Relaxed structures from a DFT study of the reaction AlH3(N(CH3)3)* → AlH3* + N(CH3)3* on Al-terminated Al3Ta(110) precovered with 7.2 CH3 per nm²

They can include metastable forms and reference structures, such as a clean host or a free molecule. Learned potentials proposed many of the starting structures, and made any amorphous part.

A slab (Al66C10H30Ta18), relaxed in rev-vdW-DF2 with the first 48 atoms held:
124
Lattice="10.8783 0 0 -2.7196 12.8247 0 0 0 27.5" pbc="T T F"
Al 1.36 2.138 6
Al 4.079 2.138 6
Al 6.799 2.138 6
Al 9.518 2.138 6
Al -1.36 6.412 6
Al 1.36 6.412 6
Al 4.079 6.412 6
Al 6.799 6.412 6
Al -1.36 10.687 6
Al 1.36 10.687 6
Al 4.079 10.687 6
Al 6.799 10.687 6
Al 0 0 7.36
Ta 2.72 0 7.36
Al 5.439 0 7.36
Ta 8.159 0 7.36
Ta 0 4.275 7.36
Al 2.72 4.275 7.36
Ta 5.439 4.275 7.36
Al 8.159 4.275 7.36
Al 0 8.55 7.36
Ta 2.72 8.55 7.36
Al 5.439 8.55 7.36
Ta 8.159 8.55 7.36
Al 1.36 2.138 8.72
Al 4.079 2.138 8.72
Al 6.799 2.138 8.72
Al 9.518 2.138 8.72
Al -1.36 6.412 8.72
Al 1.36 6.412 8.72
Al 4.079 6.412 8.72
Al 6.799 6.412 8.72
Al -1.36 10.687 8.72
Al 1.36 10.687 8.72
Al 4.079 10.687 8.72
Al 6.799 10.687 8.72
Ta 0 0 10.079
Al 2.72 0 10.079
Ta 5.439 0 10.079
Al 8.159 0 10.079
Al 0 4.275 10.079
Ta 2.72 4.275 10.079
Al 5.439 4.275 10.079
Ta 8.159 4.275 10.079
Ta 0 8.55 10.079
Al 2.72 8.55 10.079
Ta 5.439 8.55 10.079
Al 8.159 8.55 10.079
Al 4.082 2.142 11.333
Al 4.069 6.428 11.337
Al 1.34 10.705 11.39
Al 6.843 10.693 11.449
Al 1.389 2.145 11.454
Al 6.79 2.121 11.47
Al 9.535 2.119 11.453
Al 1.35 6.41 11.465
Al 6.783 6.405 11.482
Al 9.494 6.382 11.461
Al 4.091 10.69 11.452
Al -1.344 10.697 11.647
Ta -0.001 4.244 12.702
Ta 5.396 4.291 12.718
Ta 8.134 8.487 12.733
Ta 2.7 8.555 12.729
Ta 5.483 12.807 12.716
Ta 2.805 0.079 12.762
Al 2.688 4.317 12.929
Al 0.043 0.102 12.959
Al 8.121 4.201 13.016
Al -0.018 8.425 13.001
Al 5.424 8.638 12.979
Al 2.796 12.799 12.958
Al 4.116 2.194 13.9
Al 4.058 6.445 13.905
Al 1.327 10.639 13.976
Al 6.952 10.716 14.174
Al 6.769 2.102 14.293
Al 9.526 2.127 14.273
Al 1.401 2.312 14.3
Al 9.516 6.173 14.252
Al 1.386 6.358 14.311
Al 6.742 6.484 14.298
Al 4.089 10.729 14.278
H -0.35 12.671 14.883
Al 8.853 8.903 15.161
C 0.179 11.717 15.206
H -0.642 11.12 15.623
H 0.827 12.064 16.029
C 6.282 1.967 16.249
C 1.944 2.527 16.232
C 9.262 5.581 16.176
C 6.203 6.685 16.238
C 7.22 11.039 16.16
C 9.622 1.8 16.261
H 2.913 3.047 16.334
H -0.769 4.9 16.349
H 8.34 4.988 16.275
C 1.761 6.414 16.29
H 5.282 7.288 16.341
C 3.898 10.603 16.279
H 8.192 11.492 16.411
H 6.457 11.792 16.404
H 10.531 1.245 16.531
H 5.207 2.103 16.456
H 2.592 5.735 16.547
H 8.763 1.197 16.583
H 2.073 7.436 16.562
H 2.856 10.4 16.577
H 6.581 0.997 16.673
H 5.998 5.697 16.682
H 4.508 9.764 16.654
H 2.031 1.561 16.756
H 9.615 2.743 16.827
H 6.811 2.765 16.798
H 1.2 3.14 16.762
H 7.05 10.185 16.837
H 4.227 11.52 16.79
H 0.903 6.128 16.916
H 6.975 7.175 16.854
H 9.263 6.345 16.961
H -0.314 8.408 17.015
C -1.281 8.933 16.986
H -1.134 9.953 17.366
H 8.916 8.422 17.686
